amorphous In-Zn oxide (In:Zn = 2:1), In atom (bonded to 5 O at 2.10 to 2.16 Å), defect-free, quenched sample 4; r²SCAN with semicore states (remark: such values missed their lab check, which had only other elements; a learned potential made the glass); quadrupole coupling constant C_Q of ¹¹⁵In: 163 MHz